Calculated properties

We ran DFT-r2SCAN on rutile WO2 [P42/mnm] and found that its elastic constant C33 is 550.1 GPa, its elastic constant C44 is 160.9 GPa and its Poisson's ratio (Hill average) is 0.279.
When Nb4As3P [C2] is calculated with DFT-r2SCAN, the shortest distance from Nb to its first shell of neighbours is 2.561 Å and the longest distance from Nb to its first shell of neighbours is 2.632 Å.
When SnGeO4 [P21/c] (-0.8% biaxial strain in the (001) plane) is calculated with rigid-ion Morse (force field) (remark: without LO-TO splitting), the highest zone-center phonon is 874 cm-1.
We ran DFT (LDA) on In2NP [Pmc21] (+2% uniaxial strain along [100]) and found that its calculated band gap is 0.00 eV.